Computed values

Ti2CrN3 (space group Immm, No. 71), (001) surface plane, 8.8 Å film by PET-OMat-S (machine-learned potential) → surface energy 2.35 J/m2
Li9Al4 (space group P-1, No. 2) by GGA-PBE → lattice constant a 4.471 Å, lattice constant b 5.384 Å, lattice constant c 9.602 Å, density 1.304 g/cm³, mean distance to the nearest neighbour 2.698 Å, shortest distance between two atoms 2.687 Å